r²SCAN+rVV10 gives cation-codoped polar orthorhombic Hf0.5Zr0.5O2 containing Ge (6.25% of cation sites) and Ti (6.25% of cation sites) (fully relaxed at zero stress, one Hf14Zr14Ge2Ti2O64 special quasirandom structure, uniform switching path that exchanges the polar and spacer layers) (remark: not checked against measurements) an energy of the switched state relative to the initial state, with the dopant sites unchanged of -2.3 meV per formula unit and a ½ΔP on switching, c-axis component of 40.9 μC cm⁻². GGA-PBEsol gives Pca21 Hf0.5Zr0.5O2 with N replacing 1.56% of the anions and F replacing 1.56% of the anions (fully relaxed at zero stress, one Hf16Zr16O62NF special quasirandom structure, uniform switching path that exchanges the polar and spacer layers) (remark: not checked against measurements) an energy of the switched state relative to the initial state, with the dopant sites unchanged of 26.1 meV per formula unit and a ½ΔP on switching, c-axis component of 53.3 μC cm⁻². r²SCAN+rVV10 predicts that Pca2₁ HfO2 with 12.5% Ti on the cation sites (ε = +2% (biaxial), (001) film, Hf28Ti4O64 SQS supercell, uniform P reversal along the tetragonal-mediated path) (remark: not checked against measurements; the tetragonal structure is distorted) has an energy of the switched state relative to the initial state, with the dopant sites unchanged of 5.3 meV per formula unit and a ½ΔP on switching, c-axis component of 40.5 μC cm⁻². DFT-LDA predicts that polar orthorhombic (Pca21) Hf0.5Zr0.5O2 with S on 1.56% of the anion sites (stress-free, one quasi-random Hf16Zr16O63S cell, uniform polarization reversal with the polar and spacer layers swapping roles) (remark: not checked against measurements) has an energy of the switched state relative to the initial state, with the dopant sites unchanged of 26.0 meV per formula unit and a ½ΔP on switching, c-axis component of 56.4 μC cm⁻². r²SCAN+rVV10 predicts that zinc-doped Hf0.5Zr0.5O2 in the polar Pca2_1 phase, Zn on 3.12% of cation sites with compensating V_O on 1.56% of O sites (uniform switching with polar-spacer interchange, (111) film, ε_biax = +2%, one quasirandom Zr16Hf15ZnO63 cell) (remark: not checked against measurements) has an energy of the switched state relative to the initial state, with the dopant sites unchanged of 10.5 meV per formula unit, a ½ΔP on switching, c-axis component of 44.8 μC cm⁻² and an OOP spontaneous polarization of 25.5 μC cm⁻². DFT-LDA predicts that cation-codoped polar orthorhombic HfO2 containing Y (3.12% of cation sites) and V (3.12% of cation sites) (fully relaxed at zero stress, one Hf30YVO64 special quasirandom structure, uniform switching path that exchanges the polar and spacer layers) (remark: not checked against measurements) has an energy of the switched state relative to the initial state, with the dopant sites unchanged of -0.8 meV per formula unit and a ½ΔP on switching, c-axis component of 54.1 μC cm⁻². GGA-PBEsol gives polar orthorhombic (Pca21) ZrO2 with Mg on 6.25% of the cation sites and W on 6.25% of the cation sites (stress-free, one quasi-random Zr28Mg2W2O64 cell, uniform polarization reversal with the polar and spacer layers swapping roles) (remark: not checked against measurements) an energy of the switched state relative to the initial state, with the dopant sites unchanged of 4.2 meV per formula unit and a ½ΔP on switching, c-axis component of 53.2 μC cm⁻². r²SCAN predicts that polar orthorhombic (Pca21) HfO2 with Mg on 6.25% of the cation sites and compensating vacancies on 3.12% of the O sites ((111) film at +2% biaxial strain, one quasi-random Hf30Mg2O62 cell, uniform polarization reversal with the polar and spacer layers swapping roles) (remark: not checked against measurements) has an energy of the switched state relative to the initial state, with the dopant sites unchanged of 24.8 meV per formula unit and a ½ΔP on switching, c-axis component of 40.3 μC cm⁻². r²SCAN+rVV10 gives polar orthorhombic (Pca21) ZrO2 with Sr on 6.25% of the cation sites and Ta on 12.5% of the cation sites (stress-free, one quasi-random Zr26Ta4Sr2O64 cell, uniform polarization reversal with the polar and spacer layers swapping roles) (remark: not checked against measurements) an energy of the switched state relative to the initial state, with the dopant sites unchanged of 4.9 meV per formula unit and a ½ΔP on switching, c-axis component of 49.1 μC cm⁻². r²SCAN predicts that lanthanum-doped HfO2 in the polar Pca2_1 phase, La on 6.25% of cation sites with compensating V_O on 1.56% of O sites (ε = +1% (biaxial), (001) film, Hf30La2O63 SQS supercell, uniform P reversal along the tetragonal-mediated path) (remark: not checked against measurements; the tetragonal structure is no minimum here, so the path may pass by others) has an energy of the switched state relative to the initial state, with the dopant sites unchanged of 42.3 meV per formula unit and a ½ΔP on switching, c-axis component of 42.2 μC cm⁻². r²SCAN+rVV10 predicts that oxygen-deficient ferroelectric o-phase ZrO2 (Pca2_1), uncompensated, O-site vacancy fraction 3.12% ((001)-oriented film under +2% in-plane biaxial strain, Zr32O62 cell, homogeneous polarization reversal in which the polar layers become spacers and the spacers become polar) (remark: not checked against measurements; an electronic state is unsure; a structure wasn't relaxed in its final electronic state) has an energy of the switched state relative to the initial state, with the dopant sites unchanged of 18.0 meV per formula unit.